We ran r2SCAN on Li5CoN3 (Pmmn) and found that its V/N is 8.9 A^3/atom.
We ran r²SCAN+U on Cu3Al4O8 (P-1) and found that its V/N is 9.8 A^3/atom.
When B20 ruthenium monosilicide is calculated with r2SCAN, the V/N is 13.0 A^3/atom.
When Pt2SbP7F24 (R3m) is calculated with HSE06+D3, the V/N is 16.7 A^3/atom.
When CoInGaO4 (P2/m) is calculated with HSE06, the V/N is 11.7 A^3/atom.
When KMn2FeO6 (C2/m) is calculated with r²SCAN+U, the V/N is 14.0 A^3/atom.
When Cs2Mg4SiF14 (C2/m) is calculated with r2SCAN, the V/N is 13.4 A^3/atom.
We ran r2SCAN on BaSr5V2O8(AsO4)2 (P-1) and found that its V/N is 14.3 A^3/atom.
When Ag2TiNbSe4 (Cm) is calculated with r²SCAN+rVV10, the V/N is 20.9 A^3/atom.
When BiTa7V7TcO40 (Cm) is calculated with r²SCANh, the V/N is 16.2 A^3/atom.
When CsAlTeS (Cc) is calculated with r²SCAN+rVV10, the V/N is 35.6 A^3/atom.
We ran r2SCAN on Pd5Pb3 (C2/c) and found that its V/N is 19.0 A^3/atom.
When Ta21Se4S3 (Cm) is calculated with r2SCAN, the V/N is 18.8 A^3/atom.
When AgZn8Sb16F63 (Cm) is calculated with rev-vdW-DF2, the V/N is 15.0 A^3/atom.
When BaBe2WN4 (P31c) is calculated with r2SCAN, the V/N is 13.8 A^3/atom.
We ran r2SCAN on Dy5W(BO3)6 (P-1) and found that its V/N is 11.5 A^3/atom.
When YMgSiO4F (C2/c) is calculated with r2SCAN, the V/N is 11.2 A^3/atom.
We ran HSE06 on Y13HfGe7Se7 (P-1) and found that its V/N is 24.3 A^3/atom.
When MnCu3Sb2 (P4mm) is calculated with r2SCAN, the V/N is 17.1 A^3/atom.
We ran r2SCAN on Zr8Hg5C6 (P2/m) and found that its V/N is 17.4 A^3/atom.
When TaRh2Pt (P4/mmm) (spin polarisation off) is calculated with r2SCAN, the V/N is 14.8 A^3/atom.
When ScPt4Al (Cmcm) is calculated with r2SCAN, the V/N is 15.5 A^3/atom.
We ran r2SCAN on Ta3Ir4Ga (P2/m) and found that its V/N is 15.5 A^3/atom.
When Cu2BeSnTe4 (I-4) is calculated with HSE06+D3, the V/N is 25.7 A^3/atom.